{"formula": "SiGeS2", "sg": "C2", "xc": "HSE06+D3", "energy of mixing from SiS and GeS in the Imma structure [meV/atom]": 11.12}